According to LDA, cubic Hf2IrPd (space group Fm-3m) (remark: doubtful) has an average v_F of 4.944 10⁵ m/s.
According to r2SCAN, cubic CrMoV2 (space group F-43m) (-1.5% biaxial strain parallel to (001)) (remark: without LO-TO splitting) has an ω_max(Γ) of 325 cm⁻¹.
At the WC level, Pt2PdGa (space group P4/mmm) shows a density of states within about 0.2 eV of the Fermi energy of 0.515 states/eV per atom and an average v_F of 6.265 10⁵ m/s.
At the PBEsol level, rhombohedral BeCd3SeTe3 (space group R3m) shows an E_f of -0.38 eV per atom.
According to TPSS, rhombohedral AsCdSeY (space group R3m) has an E_f of -0.84 eV per atom.
At the HSE03 level, tetragonal CuMg2Sc2 (space group I4/mmm) (-0.5% strain applied along the [100] axis) shows a calculated bandgap energy of 0.00 eV.
At the PBEsol level, Ag2Al2TeS3 (space group C2) shows a volume of 22.7 Å³/atom.
At the WC level, hexagonal AgAuNa2S2 (space group P-6m2) shows an E_f of -0.56 eV per atom.